Calculated properties

With HSE06, we obtain for KNbO2 (space group P63/mmc) a calculated electronic band gap of 1.81 eV.